Calculations on the (112) surface of Mg2SeS (space group P-4m2) with r2SCAN yield a semilocal ionisation energy of 6.59 eV and a semilocal electron affinity of 3.12 eV.